First-principles data

[G0W0@r2SCAN] trigonal BaTa₂O₆ [P-31m]: min. Eg^dir (G0W0, r2SCAN start) = 6.80 eV, Eg,dir − Eg (G0W0 on r2SCAN) = 0.17 eV; vs experimental value: BaTa2O6 (tetragonal, P4/mbm): band gap = 3.8 eV